Computed values

TaWS₂Se₂ (P3m1, No. 156), (0001) biaxial strain, ε = +0.75% | DFT (r2SCAN) (remark: doubtful: the average over energy may be far from the value at the Fermi level itself, and can even change the other way) | mean density of states in a window of roughly ±0.2 eV centred on EF: 0.422 states/eV per atom
Al₅P₃N₂ (R3m, No. 160) | hybrid DFT (HSE06) | computed Eg: 0.66 eV